{"compound": "HfCl4", "space_group": "P2/c", "method": "r2SCAN+D3(BJ)", "avg. distance from Hf to its 6 NNs [angstrom]": 2.468}
{"compound": "Cd4HfSn3O12", "space_group": "P-1", "method": "r2SCAN meta-GGA", "avg. distance from Hf to its 6 NNs [angstrom]": 2.076}